DFT results

We ran r2SCAN on HSE06 geometries on B on Al's site next to Mg on Al's site in wurtzite AlN [P63mc] (charge 0, spin 1/2, about Cs symmetry, nucleus: B with 3 N at 1.47 to 1.54 Å, part of the defect, 2.77 Å from the atom with the most spin) (remark: in a test radical the isotropic part was over 25% off the all-electron value) and found that its isotropic ¹¹B hyperfine coupling a is -0.47 MHz and its axial ¹¹B hyperfine coupling b (A∥ = a + 2b) is 0.54 MHz.
When 4H-SiC (P63mc) with Be on 6.25% of the C sites (3.0×10²¹ cm⁻³) (periodic array of neutral dopants, site beside 4 Si (quasi-cubic), at the undoped r2SCAN lattice, site symmetry 3m, no spin-orbit coupling) is calculated with LAK on r2SCAN geometries (remark: not checked against measurements; another form is close in energy, and other methods may prefer it), the band velocity relative to the undoped band's (corrected for the array's band folding, valence band, at the level that one hole per dopant would reach) is 0.79, the spectral weight kept by the unfolded band (valence band, at the level that one hole per dopant would reach) is 61 %, the share of the band on Be (valence band, at the level that one hole per dopant would reach) is 0.5 % and the share of the band on the replaced atom before doping (valence band, at the level that one hole per dopant would reach) is 4.3 %.
We ran HSE06 on r2SCAN geometries on an O atom (bonded to 2 Ga and 1 Zn; 3.96 Å from the defect) at interstitial H (charge -1; as H on metal; nearest metals Zn at 1.7 Å, Zn at 1.7 Å, Ga at 3.1 Å, Ga at 3.2 Å and Ga at 3.4 Å) in amorphous ternary oxide containing gallium and zinc in a mole ratio of 1 to 1 (remark: such values missed their lab check; a learned potential made the glass; usually not the lowest form at this charge; the sign means little, as η is near 1) and found that its quadrupole coupling C_Q of ¹⁷O is -4.43 MHz.
We ran transition-state theory on RPBE with r2SCAN+rVV10's prefactor on an isolated Ni adatom on Ag(110) (remark: the same calculation in r2SCAN+rVV10 missed its lab check on barriers; the adatom is metastable, as it's lower once it enters or rearranges the surface; the prefactor is assumed, and may be tenfold off) and found that its rate per path of exchange with a surface atom (25 °C) is 4.1e+08 s⁻¹, its rate per path of exchange with a surface atom (100 °C) is 2.4e+09 s⁻¹, its rate per path of exchange with a surface atom (250 °C) is 1.7e+10 s⁻¹ and its rate per path of exchange with a surface atom (400 °C) is 5.3e+10 s⁻¹.
We ran rev-vdW-DF2 on an ordered monolayer of the amine C18H39N (R-NH2 → RNH2*, R = octadecyl) on bare rutile GeO2(110) (2.8 molecules per nm², 1 per cell) (remark: this kind of calculation missed its lab check; sensitive to the slab's thickness) and found that its monolayer thickness (from the uncoated surface's top atom to the molecules', not counting H) is 11.9 Å.
When adsorbed Al(CH3)3Cl → adsorbed Al(CH3)3 + adsorbed Cl on η2-CuAl(001) with Al/Cu termination, lattice axes labelled so that b < c < a is calculated with RPBE//rev-vdW-DF2 (remark: this method puts whole depositions too far uphill), the reaction energy (each species adsorbed separately) is -0.16 eV.
We ran rev-vdW-DF2 on WBr5* → WBr4* + Br* on I-precovered, Si-terminated tetragonal WSi2(112) (5.6 I/nm²) (1.24 nm² of surface per periodic cell) (remark: this method missed its lab check on clean surfaces' barriers; the layer has a lower arrangement that the search missed; the surface itself rearranges; the layer rearranges into a higher form than its reference, and a lower one may exist; may include a further rebuilding of the surface; any barrier to entering the layer is left out) and found that its energy of the transition state relative to the gas-phase reactant is -0.15 eV.
When one impact of a neutral 25 eV N atom on two-dimensional MoS2 monolayer (incidence along the surface normal, lateral distance 1.44 Å to one S at the top and 1.89 Å to another S at the top, slab temperature 0 K, at peak projectile force) is calculated with r2SCAN molecular dynamics (remark: one trajectory, not a mean), the force on the projectile is 14.8 eV/Å, the distance from the projectile to the nearest Mo atom is 1.59 Å, the depth of the projectile (below the host's highest atom, negative above it) is 1.16 Å and the kinetic energy of the projectile is 20.37 eV.
When an O atom (bonded to 1 In and 3 Zn; 2.96 Å from the defect) at interstitial H (charge -1; as H on metal; nearest metals Zn at 1.7 Å, In at 2.0 Å, Zn at 2.8 Å, In at 3.3 Å and Zn at 3.4 Å) in non-crystalline In–Ga–Zn oxide with [In]:[Ga]:[Zn] = 1:1:4 is calculated with r²SCAN (remark: such values missed their lab check; a learned potential made the glass; usually not the lowest form at this charge), the quadrupole coupling C_Q of ¹⁷O is -3.19 MHz and the field-gradient asymmetry η is 0.62.
When hydrolysis of Si(OH)3–GeH3 (a cluster mimicking SiGe) at the Si–Ge bond promoted by H3PO4(aq) (3 additional explicit water molecules, 1 M etchant, associative mechanism) is calculated with LC-ωPBE-D3(BJ)/SMD//B3LYP-D4 (remark: this method missed its lab check; the change with temperature is unreliable; ωB97M-V's barriers for Ge and SiGe are far above those from measured etch rates), the log10 of the Eyring rate per bond in s⁻¹ (80 °C, 1 mol/L of etchant) is -4.0 and the log10 of the Eyring rate per bond in s⁻¹ (160 °C, 1 mol/L of etchant) is -2.9.
We ran LAK on r2SCAN geometries on an O atom (bonded to 2 Ga and 1 Zn; 2.20 Å from the defect) at an O vacancy (charge 0; the missing O was bonded to 2 Ga and 1 Zn; nearest metals Ga at 1.6 Å, Zn at 1.8 Å, Ga at 2.3 Å, Ga at 2.5 Å and Zn at 3.4 Å) in amorphous Ga-Zn oxide (Ga:Zn = 2:1) (remark: such values missed their lab check; a learned potential made the glass) and found that its quadrupole coupling C_Q of ¹⁷O is 4.05 MHz.
We ran PBEsol on ruthenium at the coincidence-lattice interface between the (001) faces of W and TiN (area per solute 0.80 nm², supercell with 8:9 surface cells, rotation angle 45°, in-plane strains in TiN of -0.2% and -0.2%) (remark: the same calculation in r2SCAN missed its lab check; an idealized interface, with no sites tried inside the TiN) and found that its Rice-Wang change in the work of separation per solute atom (negative if embrittling) (solute on the TiN fracture surface) is 4.06 eV.